When cubic ZrC(100) grown on trigonal TiS2(0001) is calculated with r2SCAN+rVV10 (remark: this method failed a lab check: work of separation), the work of separation is 0.84 J/m².
We ran r2SCAN+rVV10 on orthorhombic NiSi(011) grown on hexagonal NbSi2(10-10) and found that its work of separation is 3.30 J/m², its shortest distance across is 2.29 Å and its contact potential is 1.25 eV.
We ran r2SCAN+rVV10 on bcc Nb(111) grown on hexagonal Ta4AlC3(0001) and found that its work of separation is 3.94 J/m², its shortest distance across is 2.61 Å and its contact potential is -1.03 eV.
We ran r2SCAN+rVV10 on Bi(0001) on Ca-ended CaSnO3(010) (orthorhombic perovskite structure) (remark: this method failed a lab check: a work of adhesion's change between two substrates) and found that its work of separation is 0.40 J/m², its work of adhesion (at most twice the metal's surface energy) is 0.40 J/m² and its contact angle is 74 degrees.